First-principles data

| Crystal | Symmetry | Method | Volume [Å³ per atom] |
|---|---|---|---|
| RbNa2Bi | Fm-3m | HSE06 hybrid DFT | 32.3 |